Computed values

Crystal  Symmetry  Theory  Energy of mixing from InGa3P2Sb2 and InGa3As2Sb2 in the P-4m2 structure [meV/atom]
InGa3AsPSb2  #24  DFT (PBEsol)  -0.153